DFT results

LDA gives HfBi2 (Pnma) (remark: doubtful: it includes the strain energy of another functional's geometry) a ΔHf of -0.1 eV atom⁻¹. LDA predicts that Cu6CoNi (P-6m2) (remark: doubtful) has a degree of spin polarisation around EF of -29.45 %.